DFT results

YAgOSe (P4/nmm)
functional: r2SCAN
Froehlich coupling parameter of the electron polaron: 1.27
polaronic binding energy of a conduction electron: 37 meV
electron-polaron mass m_pol: 0.33 m₀
Fröhlich electron-phonon coupling parameter for holes: 2.34
binding energy of the hole polaron: 70 meV
hole polaron effective mass: 1.1 m₀